YCI, two-dimensional structure, +4.5% in-plane uniaxial strain perpendicular to the shortest lattice vector, other dimensions fixed by DFT-LDA -> mean distance to the closest neighbouring atom 2.237 Å, thickness between the outermost atoms 6.707 Å, distance from carbon to the closest atom in its first coordination shell 1.320 Å, maximum first-shell bond length around carbon 1.320 Å
FePt2Ni [P2/m], on the lattice of FeCo2Ni by DFT (PBEsol) -> mean distance to the closest neighbouring atom 2.460 Å, average Pt-site bond length (12 nearest neighbors) 2.464 Å
CsAu3Se2 [P-3m1], with the lattice vectors of CsAu3S2 by DFT (PBEsol) -> mean distance to the closest neighbouring atom 2.649 Å, average Se-site bond length (3 nearest neighbors) 2.448 Å
ordered PbS0.5Se0.5 [P2/m], +2% biaxial strain in (010), no Poisson relaxation by DFT (PBEsol) -> mean distance to the closest neighbouring atom 3.015 Å, distance from selenium to the closest atom in its first coordination shell 3.054 Å, maximum first-shell bond length around selenium 3.097 Å
Sn2Ge2SeTe3, two-dimensional structure, in-plane strain: +1.6%, biaxial by rev-vdW-DF2 -> mean distance to the closest neighbouring atom 2.789 Å, thickness between the outermost atoms 8.720 Å, distance from selenium to the closest atom in its first coordination shell 2.732 Å, maximum first-shell bond length around selenium 2.887 Å
Sc2In2GaN5 [Cm], sheared by +3% between the [100] and [010] axes by r2SCAN meta-GGA -> mean distance to the closest neighbouring atom 2.185 Å, distance from scandium to the closest atom in its first coordination shell 2.182 Å, maximum first-shell bond length around scandium 2.346 Å
tantalum monosulfide (TaS) [Pnma], with the lattice vectors of VS by DFT (PBE) -> mean distance to the closest neighbouring atom 2.393 Å, average Ta-site bond length (6 nearest neighbors) 2.422 Å
ScB5N6 [P-6m2], with the lattice vectors of AlB5N6 by PBE+D3(BJ) -> mean distance to the closest neighbouring atom 1.525 Å, average Sc-site bond length (3 nearest neighbors) 1.525 Å
Cu2InAlO4 [Imm2], +1% biaxial strain in the (100) plane, other dimensions held by DFT (PBE) -> mean distance to the closest neighbouring atom 1.928 Å, distance from aluminum to the closest atom in its first coordination shell 1.940 Å, maximum first-shell bond length around aluminum 2.015 Å
SnSeTe, two-dimensional structure by DFT (PBE) -> mean distance to the closest neighbouring atom 2.834 Å, thickness between the outermost atoms 3.397 Å, lattice parameter a 3.984 Å, average Sn-site bond length (6 nearest neighbors) 2.861 Å
CsCl-type CsBr [Pm-3m], on the lattice of CsAu by r2SCAN meta-GGA -> mean distance to the closest neighbouring atom 3.707 Å, average Br-site bond length (8 nearest neighbors) 3.707 Å
TiNbGe2Si2 [C2], sheared by +2.25% between the [100] and [010] axes by DFT (PBE) -> mean distance to the closest neighbouring atom 2.596 Å, distance from niobium to the closest atom in its first coordination shell 2.622 Å, maximum first-shell bond length around niobium 2.887 Å
LiNbO3-type magnesium metasilicate, -2.4% [1-100] uniaxial strain, lateral dimensions fixed by DFT (PBEsol) -> mean distance to the closest neighbouring atom 1.794 Å, distance from silicon to the closest atom in its first coordination shell 1.746 Å, maximum first-shell bond length around silicon 1.857 Å
ScRuNi2O6 [R3] by DFT (PBE) (remark: not the ground state; doubtful) -> mean distance to the closest neighbouring atom 1.989 Å, c 14.06 Å
Sr2HfTiO6 [I4/m], +2% [110] uniaxial strain, lateral dimensions fixed by DFT (PBE) -> mean distance to the closest neighbouring atom 2.134 Å, distance from hafnium to the closest atom in its first coordination shell 2.078 Å, maximum first-shell bond length around hafnium 2.106 Å
WCrSi4 [Cmmm], +1.6% biaxial strain in (001), no Poisson relaxation by DFT-LDA -> mean distance to the closest neighbouring atom 2.539 Å, distance from silicon to the closest atom in its first coordination shell 2.506 Å, maximum first-shell bond length around silicon 2.637 Å
Nb2SSe2Te [P3m1], with the lattice vectors of Mo2SSe2Te by PBE+D3(BJ) -> mean distance to the closest neighbouring atom 2.561 Å, average Nb-site bond length (6 nearest neighbors) 2.593 Å
ordered In0.5Ga0.5Sb [P3m1], -3.6% [11-20] uniaxial strain, lateral dimensions fixed by DFT (PBEsol) -> mean distance to the closest neighbouring atom 2.663 Å, distance from gallium to the closest atom in its first coordination shell 2.633 Å, maximum first-shell bond length around gallium 2.673 Å
HfTi2O6 [I4/mmm], with the lattice vectors of HfZr2O6 by DFT (PBEsol) -> mean distance to the closest neighbouring atom 2.180 Å, average Ti-site bond length (8 nearest neighbors) 2.176 Å
LaTi2TaO8 [I-4m2], on the lattice of LaSi2TaO8 by DFT (PBEsol) -> mean distance to the closest neighbouring atom 1.825 Å, average Ti-site bond length (4 nearest neighbors) 1.764 Å
HfZr2TiO8 [Pm], -2.25% biaxial strain in (100), no Poisson relaxation by DFT (PBEsol) -> mean distance to the closest neighbouring atom 2.006 Å, distance from titanium to the closest atom in its first coordination shell 1.928 Å, maximum first-shell bond length around titanium 2.244 Å
Co2AgCu2 [C2/m], +2% [001] uniaxial strain, lateral dimensions fixed by DFT (PBEsol) -> mean distance to the closest neighbouring atom 2.497 Å, distance from cobalt to the closest atom in its first coordination shell 2.469 Å, maximum first-shell bond length around cobalt 2.918 Å
PdTa2S5, two-dimensional structure, with the lattice vectors of PdTa2Se5 by DFT (PBEsol) -> mean distance to the closest neighbouring atom 2.424 Å, thickness between the outermost atoms 4.219 Å, mean distance between the S site and its first-shell neighbors 2.466 Å
ScBN2 [P-62m], with the lattice vectors of AlBN2 by r²SCAN+rVV10 -> mean distance to the closest neighbouring atom 1.518 Å, average Sc-site bond length (3 nearest neighbors) 1.881 Å
In6TeS2Se3, two-dimensional structure, in-plane strain: -1.2%, biaxial by DFT (PBE) -> mean distance to the closest neighbouring atom 2.636 Å, thickness between the outermost atoms 5.692 Å, distance from sulfur to the closest atom in its first coordination shell 2.555 Å, maximum first-shell bond length around sulfur 2.555 Å
Sc5Sn3 [P63/mcm], with the lattice vectors of Ti5Sn3 by DFT (PBEsol) -> mean distance to the closest neighbouring atom 2.729 Å, mean distance between the Sc site and its first-shell neighbors 3.062 Å
rutile germanium oxide, sheared by +1.12% between the [110] and [001] axes by DFT (PBEsol) -> mean distance to the closest neighbouring atom 1.880 Å, distance from germanium to the closest atom in its first coordination shell 1.877 Å, maximum first-shell bond length around germanium 1.918 Å
MnFeIn4O8 [F-43m], +2% biaxial strain in (001), no Poisson relaxation by DFT (PBEsol) (remark: not the ground state) -> mean distance to the closest neighbouring atom 2.110 Å, distance from iron to the closest atom in its first coordination shell 2.057 Å, maximum first-shell bond length around iron 2.057 Å
Ba2Mn2Sb3Bi [Immm], +3% biaxial strain in (001), no Poisson relaxation by DFT (PBE) -> mean distance to the closest neighbouring atom 3.130 Å, distance from antimony to the closest atom in its first coordination shell 2.771 Å, maximum first-shell bond length around antimony 3.295 Å
TiSiC2 [R3m], with the lattice vectors of NbSiC2 by DFT (PBEsol) -> mean distance to the closest neighbouring atom 1.961 Å, average Ti-site bond length (4 nearest neighbors) 2.047 Å
Li2NbPO6 [R3], with the lattice vectors of Li2NbSbO6 by DFT (PBE) -> mean distance to the closest neighbouring atom 1.863 Å, average P-site bond length (6 nearest neighbors) 1.773 Å
Mg14SnSb [Amm2], +2.4% biaxial strain in (001), no Poisson relaxation by DFT (PBEsol) -> mean distance to the closest neighbouring atom 3.152 Å, distance from tin to the closest atom in its first coordination shell 3.151 Å, maximum first-shell bond length around tin 3.480 Å